Simulation summary

r2SCAN meta-GGA gives Ba2SrWO6 (space group R-3) (+1% uniaxial strain along [0001], other dimensions held) an average nearest-neighbor distance ⟨dNN⟩ of 2.143 Å, a smallest first-neighbour distance of barium of 2.706 Å and a maximum first-shell bond length around barium of 3.140 Å.
r2SCAN meta-GGA predicts that Nb3AsP2 (space group #5) (+2.4% equibiaxial strain in (100), other strain components zero) has an average nearest-neighbor distance ⟨dNN⟩ of 2.579 Å and a maximum first-shell bond length around arsenic of 2.678 Å.
DFT (PBE) gives Hf5Si3 (space group #193) (lattice fixed to that of Nb5Si3) an average nearest-neighbor distance ⟨dNN⟩ of 2.615 Å and an average distance from the Hf site to its first coordination shell of 2.952 Å.
DFT (PBE) gives PtPdGeSi (space group Pmc21) (on the lattice of PtNiGeSi) an average nearest-neighbor distance ⟨dNN⟩ of 2.416 Å and a mean distance d_avg of the 10 nearest atoms from the Pd site of 2.634 Å.
DFT (PBEsol) predicts that wurtzite CdO (+2% equibiaxial strain in (0001), other strain components zero) has an average nearest-neighbor distance ⟨dNN⟩ of 2.224 Å, a smallest first-neighbour distance of cadmium of 2.224 Å and a maximum first-shell bond length around cadmium of 2.245 Å.
DFT (PBEsol) predicts that ScN (space group #225) (lattice fixed to that of NbN) has an average nearest-neighbor distance ⟨dNN⟩ of 2.189 Å and a mean distance d_avg of the 6 nearest atoms from the Sc site of 2.189 Å.
r2SCAN meta-GGA predicts that SrCaHf2O6 (space group Imm2) (remark: doubtful) has an average nearest-neighbor distance ⟨dNN⟩ of 2.136 Å, a lattice constant a of 5.744 Å, a b-axis lattice constant of 8.028 Å and a mean distance d_avg of the 6 nearest atoms from the Hf site of 2.071 Å.
DFT (PBE) predicts that Pb2BiTaO6 (space group #38) (+2.4% equibiaxial strain in (001), other strain components zero) has an average nearest-neighbor distance ⟨dNN⟩ of 2.088 Å, a smallest first-neighbour distance of tantalum of 1.841 Å and a maximum first-shell bond length around tantalum of 1.954 Å.